Simulation summary

compound  space group  case  functional  remark  result
α-quartz SiO<sub>2</sub>(10-10) with a vicinal silanol density of 7.6 nm⁻²  -  etch step (*O)2SiF2 + HF(g) + H2O(g) → (*O)SiF3 + *OH + H2O(g) (HF breaking the Si-O back bond, with H2O as the proton's relay; once the site has reacted with 1 HF), 1.31 nm² surface cell  HSE06-D3(BJ)//r2SCAN+rVV10  not checked against measurements; a better way to the gas may need less  desorption energy of the gaseous product -0.01 eV
clean (111) surface of iridium  -  band of the Mo-O stretch of O bonded to Mo (one mode per cell) at the reacting site after the step MoO2Cl* → MoO2* + Cl* (earlier: MoO2Cl2 dissociates at its bond to Cl), cell area 1.0 nm²  r2SCAN+rVV10  such values missed their lab check in r2SCAN+rVV10; the product may have lower forms  harmonic wavenumber 978 cm-1
hafnon (hafnium orthosilicate)  -  Si<sub>Hf</sub>-H<sub>i</sub> associate, charge +2, spin 1/2, about C1 symmetry, nucleus: O with 1 Si at 1.58 Å, 1 H at 1.81 Å and 1 Hf at 2.10 Å, 2.55 Å from the atom with the most spin  DD-PBE0 on HSE06 geometries  -  isotropic ¹⁷O hyperfine coupling a -9.90 MHz; axial ¹⁷O hyperfine coupling b (A∥ = a + 2b) -11.1 MHz; quadrupole coupling eQVzz/h of ¹⁷O -3.09 MHz; net spin on the atom (in its Voronoi cell) 0.062 electrons
Mo  Im-3m  ordered alloy with Ga on 1 of 16 Mo sites, neutral Mo15Ga cell of symmetry Pm-3m, in tension along [100], other stresses relaxed  RPBE  -  true tensile stress (at 1% tensile strain) 2.98 GPa; true tensile stress (at 2.5% tensile strain) 7.13 GPa; true tensile stress (at 5% tensile strain) 13.2 GPa; true tensile stress (at 7.5% tensile strain) 18.0 GPa; true tensile stress (at 10% tensile strain) 21.2 GPa; true tensile stress (at 12.5% tensile strain) 22.3 GPa
4H-silicon carbide  P6<sub>3</sub>mc  Sc<sub>Si</sub>-v<sub>Si</sub> associate, hexagonal and quasi-cubic Si sites, net spin 2 μB at charge -1 and 3 μB at charge -2, metastable configuration at charge -1  r2SCAN  the same atoms are lower as another defect; may be a broken-symmetry spin state; the spin is unsure; the pair isn't bound at some charges; such energies were too low in their lab check  vertical emission energy if radiative (electron capture at charge -1) 1.10 eV; vertical photoionization energy (electron release from charge -2) 1.55 eV; vertical emission energy if radiative (hole capture at charge -2) 1.06 eV; vertical photoionization energy (hole release from charge -1) 1.51 eV
tetragonal STO  I4/mcm  Hg<sub>Ti</sub> defect, net spin moment: 0 μB for charge 0, 1 μB for charge -1, metastable defect configuration for charge 0  r2SCAN + one-dimensional multiphonon theory with HSE06 coupling  one charge is never the lowest (negative U); depends on the cell's size; may include a distortion of the host itself; other routes probably dominate; such values missed their lab check badly, and real capture can be far faster  direct multiphonon capture cross-section at 300 K (hole capture at charge -1) 3e-15 cm²
purple gold  Fm-3m  free-standing [100] NW (diameter 1.17 nm), modeled as a periodic Al<sub>24</sub>Au<sub>12</sub> cell of 36 atoms  RPBE on rescaled r2SCAN geometries  partly reconstructed from the ideal cut  density of states at the Fermi level 0.730 states/(eV atom)
monoclinic HfO2  P21/c  In on Hf's site next to interstitial Cu, charge +1, spin 1/2, about C1 symmetry, nucleus: Hf with 7 O at 2.04 to 2.25 Å, 3.78 Å from the atom with the most spin  PBEsol on HSE06 geometries  hardly checked against measurements for such a metal; the isotropic part lacks core polarization  isotropic ¹⁷⁷Hf hyperfine coupling a 2.91 MHz; axial ¹⁷⁷Hf hyperfine coupling b (A∥ = a + 2b) 0.96 MHz
amorphous In-Ga oxide (In:Ga = 2:1)  -  O atom (bonded to 3 In and 1 Ga; 2.77 Å from the defect) at an O vacancy holding one H (charge -1; as H on metal; the missing O was bonded to 1 In and 2 Ga; nearest metals Ga at 1.8 Å, Ga at 2.0 Å, In at 2.4 Å, Ga at 2.8 Å and In at 3.1 Å)  r2SCAN  such values missed their lab check; a learned potential made the glass; it may ionize in a larger cell; metals trap two of the electrons, and in HSE06 such forms are almost never as stable as charge +1  quadrupole coupling C_Q of ¹⁷O 2.67 MHz; field-gradient asymmetry η 0.33
reaction Ni(dmap)* + H* → Ni* + Hdmap* on Ni/Si-terminated NiSi(010) (axes b < a < c)  -  Hdmap: 1-dimethylamino-2-propanol, dmap: 1-dimethylamino-2-propoxide  harmonic transition-state theory on RPBE//rev-vdW-DF2  only an estimate, as no saddle converged  log10 of the forward rate constant in s⁻¹ (200 °C, per site at unit coverages) -5.0; log10 of the forward rate constant in s⁻¹ (300 °C, per site at unit coverages) -1.8; log10 of the forward rate constant in s⁻¹ (400 °C, per site at unit coverages) 0.5; log10 of the backward rate constant in s⁻¹ (300 °C, per site at unit coverages) 12.1
F-covered Pd(111) at a coverage of 30.5 F atoms/nm², starting from the clean surface  -  0.79 nm² surface cell  r2SCAN+rVV10  a rebuilt layer, which a real surface needn't reach; its electronic state is in doubt; r2SCAN+rVV10's magnetism here may be an artefact  number of broken back bonds in the cell 53
Ti<sub>2</sub>CN  I4<sub>1</sub>/amd  V_N–F complex, F coordinated by 6 Ti, vacancy formation energy included, F from HF releasing H<sub>2</sub>, removed N referenced to elemental N  r2SCAN+rVV10 on rescaled r2SCAN geometries  not checked against measurements  solution energy (without zero-point energy) 1.85 eV; solution energy (with zero-point energy from r2SCAN) 1.79 eV
gas-phase ion-pair formation e⁻ + S(OH)(OtBu) → S(OH)⁻ + OtBu⁺ (rearranged) + e⁻  -  -  PBE0-D3(BJ)//ωB97X-D3(BJ)  not checked against measurements  thermochemical threshold energy at 0 K 7.13 eV
an In dangling bond (backed by two P and one O) near the interface of Al2O3 on In-terminated InP(001)  -  0.5 Å into the InP from interface 1, the upper cation-terminated (001) face of InP against Al2O3, total charge +1, reaction: In-H → bare In + H in a nearby bond  r2SCAN + transition-state theory with a kT/h prefactor  one path at one site in one model; the bonds that change differ from those named; not checked against measurements  log10 of the zero-point-corrected reverse rate per second (at 125 °C) 5.0; log10 of the zero-point-corrected reverse rate per second (at 400 °C) 8.4
an O vacancy near the interface of GeO2 on Ge(001) (model 2)  -  1.5 Å into the Ge from interface 1, total charge 0, reaction: Ge-Ge + H2 → Ge-H + H-Ge  HSE06 + transition-state theory with a kT/h prefactor  one path at one site in one model; the products have a lower arrangement; not checked against measurements  log10 of the zero-point-corrected reverse rate per second (at 125 °C) -3.1; log10 of the zero-point-corrected reverse rate per second (at 400 °C) 3.7
cleavage of the Si–O bond by H<sub>3</sub>PO<sub>4</sub> in water for the Si(OH)F<sub>2</sub>-OSiH<sub>3</sub> cluster model of SiO<sub>2</sub>  -  no additional explicit H2O molecules, 1 mol/L etchant, associative route  r2SCAN-D4/SMD//B3LYP-D4  this method missed its lab check; the change with temperature is unreliable  log10 of the Eyring rate per bond in s⁻¹ (80 °C, 1 mol/L of etchant) 3.8; log10 of the Eyring rate per bond in s⁻¹ (160 °C, 1 mol/L of etchant) 3.8
a-InGaZnO<sub>4</sub> obtained at a quenching rate of 270 K ps⁻¹  -  O atom (neighbours Zn at 1.99 Å (which has 5 O), In at 2.15 Å (6 O), In at 2.18 Å (5 O), Zn at 2.50 Å (5 O)), quenched structure 2, no defects, broadening of 1 eV, energy axis shifted so the ZnO peak matches experiment  r2SCAN with a full core hole  such values missed their lab check; a learned potential made the glass  onset of the O K-edge absorption (where the cross-section reaches 0.25 Mb) 531.28 eV; centroid of the O K-edge absorption (over 528 to 548 eV) 538.07 eV; peak energy of the O K-edge absorption (1st of 4 peaks) 532.9 eV; peak energy of the O K-edge absorption (2nd of 4 peaks) 537.4 eV; peak energy of the O K-edge absorption (3rd of 4 peaks) 541.8 eV; peak energy of the O K-edge absorption (4th of 4 peaks) 544.7 eV
niobium disilicide  P6<sub>2</sub>22  C40 phase, under uniaxial tensile stress along [2-1-10]  PBEsol  -  true tensile stress (at 1% tensile strain) 3.37 GPa; true tensile stress (at 2.5% tensile strain) 7.98 GPa; true tensile stress (at 5% tensile strain) 14.6 GPa; true tensile stress (at 7.5% tensile strain) 19.9 GPa; true tensile stress (at 10% tensile strain) 24.1 GPa; true tensile stress (at 12.5% tensile strain) 27.2 GPa
theta-Al2O3  C2/m  Hf on Al's site next to Mg on Al's site, charge -1, spin 1/2, on the Al site with 6 O at a mean 1.93 Å and the Al site with 6 O at a mean 1.93 Å, about C1 symmetry, nucleus: Al with 4 O at 1.75 to 1.80 Å, 3.01 Å from the atom with the most spin  PBEsol on HSE06 geometries  the isotropic part lacks core polarization  isotropic ²⁷Al hyperfine coupling a 33.5 MHz; axial ²⁷Al hyperfine coupling b (A∥ = a + 2b) 5.85 MHz
complex formation equilibrium [Au(C<sub>2</sub>H<sub>8</sub>N<sub>2</sub>)(H<sub>2</sub>O)<sub>2</sub>]³⁺ + C<sub>2</sub>H<sub>8</sub>N<sub>2</sub> ⇄ [Au(C<sub>2</sub>H<sub>8</sub>N<sub>2</sub>)<sub>2</sub>]³⁺ + 2 H<sub>2</sub>O in aqueous medium  -  ligand, in any protonation state: ethylenediamine  ωB97M-V/SMD//B3LYP-D4 with no outer waters  this method missed its lab check; the method's mean absolute error on like measurements is 9.3 log units  log10 of the binding constant at 25 °C 37.6; standard Gibbs energy of reaction at 25 °C -214.6 kJ/mol
silicon  -  Bi<sub>Si</sub>-C<sub>Si</sub> associate, global-minimum configuration found for each charge state  DD-r2SCAN  -  relaxation volume (charge 0) -5.9 Å³; slope of the formation energy with tensile biaxial strain in the (001) plane (charge 0) 46 meV/%; slope of the formation energy with tensile strain under uniaxial stress along [110] (charge 0, minimum over orientations) -21 meV/%; slope of the formation energy with tensile strain under uniaxial stress along [110] (charge 0, maximum over orientations) 64 meV/%
arsenic selenide  C2/m  Au<sub>i</sub> defect  HSE06  a lower state may be missing; a charge may not be stable; this method missed its lab check  highest stable charge 3 e
polar orthorhombic (space group No. 29) HfO<sub>2</sub> with Sr on 3.12% of cation sites, compensating V_O on 1.56% and uncompensated V_O on 1.56% of O sites  -  fully relaxed, single Hf<sub>31</sub>SrO<sub>62</sub> SQS  HSE06 on r2SCAN+rVV10 geometries  not checked against measurements  calculated band gap (counting any defect levels) 2.6 eV
HZO  P2<sub>1</sub>  Li<sub>Zr</sub> defect, ordered alloy  r2SCAN with HSE06 band edges  a further charge may be stable  highest stable charge 2 e; lowest stable charge -3 e
initially bare cubic TaN(100), then modified (N replaced by 3 Cl: 5.2 per nm²)  -  recoil ejection of Cl from the surface, kick along the outward normal to the Cl atom, which has 4 Cl-Ta bonds to the surface and is outermost, 0.77 nm² cell at 0 K, one trajectory after a recoil of 5.059 eV  r2SCAN molecular dynamics  the fragment may still share charge with the slab where its flight was stopped  rise of the Cl (at 10 fs) 0.51 Å; rise of the Cl (at 21.41 fs) 1.05 Å; rise of the Cl (at 34.43 fs) 1.58 Å; rise of the Cl (at 46.85 fs) 2.03 Å; rise of the Cl (at 63.48 fs) 2.55 Å; rise of the Cl (at 80.32 fs) 3.02 Å
fluorine-terminated bixbyite-type In<sub>2</sub>O<sub>3</sub>(111) with a F surface density of 3.4 nm⁻²  -  ligand transfer F* + TiCl4 → Cl* + TiFCl3, which hands Cl to a top In atom (originally bonded to 3 O and 3 F), 1.78 nm² surface cell  r2SCAN+rVV10  the saddle may be that of another motion  Bader charge of the reacting In atom at the transition state 1.97 e; Bader charge of the reacting F atom at the transition state -0.77 e; Bader charge of the reacting Ti atom at the transition state 2.12 e; Bader charge of the reacting Cl atom at the transition state -0.57 e
(0001) face of bare cobalt  -  ordered monolayer of the carboxylic acid C7HF5O2 (R-COOH → RCOO* + ½ H2, R = pentafluorophenyl), coverage 3.81 molecules nm⁻², 2 per surface cell  BEEF-vdW on rev-vdW-DF2 geometries  not checked against measurements  reaction energy per molecule (from the uncoated surface and the gas, negative if favourable) -1.20 eV; work function of the uncoated surface 5.14 eV
Ta/W(110) (single adatom, 3% biaxial compression)  -  -  transition-state theory on RPBE with r2SCAN+rVV10's prefactor  not checked against measurements  rate per path of hopping in the easiest direction (25 °C) 3.5 s⁻¹; rate per path of hopping in the easiest direction (100 °C) 760 s⁻¹; rate per path of hopping in the easiest direction (250 °C) 350000 s⁻¹; rate per path of hopping in the easiest direction (400 °C) 1.1e+07 s⁻¹
rutile titania  P4<sub>2</sub>/mnm  Re<sub>Ti</sub> defect, total magnetic moment 0 μB for q = +3 and 1 μB for q = +2  r2SCAN  depends on the cell's size; the host also self-traps holes; such energies were too low in their lab check  vertical emission energy if radiative (hole capture at charge +2) 0.50 eV
initially bare TiN(100), with N replaced by 3 F at 1.4 per nm²  -  recoil ejection of F from the surface, 9.946 eV F recoil perpendicular to and away from the surface, site 2.01 Å below the outermost atom, 5 F–Ti surface bonds, cell area 0.71 nm², 0 K, one run  r2SCAN molecular dynamics  -  magnetic moment within the F's atomic spheres (at 5.41 fs) 0.00 μB; magnetic moment within the F's atomic spheres (at 11.08 fs) 0.00 μB; magnetic moment within the F's atomic spheres (at 16.33 fs) 0.00 μB; magnetic moment within the F's atomic spheres (at 23.67 fs) 0.00 μB; magnetic moment within the F's atomic spheres (at 32.08 fs) 0.00 μB; magnetic moment within the F's atomic spheres (at 39.88 fs) 0.00 μB
RuCp2 adsorbed on bare diamond(100), with symmetric dimers (2×1)  -  coverage 0.99 per nm², reacted: split into RuC10H8 (on C) and 2 × H (on C), 2 C-H bonds opened  rev-vdW-DF2//r2SCAN+rVV10  the same calculation in r2SCAN+rVV10 missed its lab check; other products may be lower  reactive adsorption energy from the gas (negative if exothermic) -6.44 eV
dangling bond on a Ga atom bonded to three N, with S added, near the interface of Si<sub>3</sub>N<sub>4</sub> on the polar orientations of GaN  -  d = 0.6 Å into GaN, interface 1: Ga-polar GaN(0001)/Si<sub>3</sub>N<sub>4</sub>  HSE06  one site in one model; the site was built around H, so may be tight; a lower structure may be missing; the passivant also bonds to other atoms; its rebonding leaves an atom further out short of a bond; not checked against measurements  binding energy (positive if bound) relative to a free S atom (charge +1 before and after) 2.13 eV; binding energy (positive if bound) relative to a free S atom (Fermi level at mid-gap of GaN) 2.13 eV